Simulation summary

GaAl2P3 (space group C2221), (110) surface, 15.5 Å film | MACE-MPA-0+D3(BJ) (machine-learned potential) | surface energy 1.77 J/m2
CuInGa4Se8 (space group P-42m) | HSE06 | calculated widest gap near the Fermi level 1.353 eV | calculated gap between filled and empty levels 1.353 eV
L21 ZrCo2Al (110), 4.2 Å thick film | LDA | net moment 0.00 μB/atom
ordered Ba0.5Sr0.25Ca0.25S (space group P2/m) | r2SCAN | calculated widest gap near the Fermi level 2.554 eV | calculated gap between filled and empty levels 2.554 eV